Computed values

Calculations on As6 Ga7 N1 in R3, No. 146 with DFT (PBEsol) yield a calculated energy band gap of 0.23 eV. Calculations on Cr2 Hf1 N1 in P4/nmm, No. 129 with HSE06 hybrid DFT yield a calculated energy band gap of 0.00 eV. With HLE17, we obtain for CuMoO₄-III in P1̄, No. 2 (remark: not the ground state) a calculated energy band gap of 0.49 eV. With GW (G₀W₀@PBEsol), we obtain for Cd2 S1 Se1 in P4̄m2, No. 115 a calculated energy band gap of 1.36 eV.